Within ωB97X-D3(BJ), gaseous AsCl2(SH)⁻ (doublet, anion of: dichloro(sulfanyl)arsine) is found to have a maximum Hirshfeld atomic spin population for Cl of 0.05 and a Hirshfeld spin population on the sulfanyl ligand of 0.13.